CsH₂As (C2) by DFT-HSE06 → theoretical band gap 2.29 eV
VCo₃Zn₂ (P4/mmm) by DFT-PBEsol → density of states within about 0.2 eV of the Fermi level 0.639 states/eV per atom
luzonite-type InGa₃N₄ by RPA@r2SCAN → energy of mixing from GaN and InN in the F-43m structure 47.95 meV/atom
Mg3VO4 (P2/c) by DFT-HSE06 → lattice constant a 5.194 Å, lattice constant b 5.984 Å, lattice constant c 5.152 Å, density 4.129 g/cm³, mean distance to the nearest neighbour 2.089 Å, β of the conventional cell 109.3 °
hexagonal tantalum diboride by WC → density of states within about 0.4 eV of the Fermi level 0.332 states/eV per atom
Fr₂CdH₄ (I4/mmm), applied [001]–[110] shear of +1.8% by DFT-HSE06 → theoretical band gap 2.27 eV
ScYTl2Te3S (Pm) by RS-DDH → theoretical smallest direct gap 1.313 eV
ScTiP₂ (R-3m) by MACE-MPA-0 (machine-learned potential) (remark: without LO-TO splitting) → highest zone-center phonon frequency 362 cm⁻¹
PdAlF₆ (C2/m) by rVV10 → lowest optical phonon at the zone centre (negative if imaginary) 87.86 cm⁻¹
Rb₂AsCl₅ (I4mm) by DFT-PBEsol → volume 30.5 Å³ per atom
Li₂CaLa₃Co₃Cu₃ (C2) by PET-OMat-S (machine-learned potential) (remark: doubtful: the cell and its end members may not have kept one structure) → energy of mixing from CaLaCoCu and LiLaCoCu in the Amm2 structure 6.906 meV/atom
Rb2MnCl5Br (I4mm) by SevenNet-l3i5 (machine-learned potential) → elastic constant C44 6.66 GPa, Poisson's ratio (Hill average) 0.307, longitudinal speed of sound in a polycrystal 2.469 km/s, transverse speed of sound in a polycrystal 1.303 km/s, elastic Debye temperature 140.0 K